Calculations on γ-InSe with r2SCAN+D3(BJ) yield a volume of 29.6 Å³ per atom.